Computed values

- PdAuSn [I4mm], (110) surface, 10.0 Å film: r2SCAN+SOC work function 4.65 eV
- CdCu2GeSe3Te [Cm, no. 8], substitutional Bi impurity at the Te site (Bi_Te), 1/4 substitution: DFT-PBEsol (remark: doubtful) substitution energy 1.19 eV
- AgAuLa6 [C2/m, no. 12], substitutional Cu impurity at the Ag site (Cu_Ag), 1/4 substitution: SevenNet-0 (machine-learned potential) substitution energy 0.23 eV
- Na2SrO2 [P-3m1], neutral Sr vacancy, 45-atom cell, from the pure elements: optB88-vdW (remark: doubtful: it includes the strain energy of another functional's geometry) formation energy 7.68 eV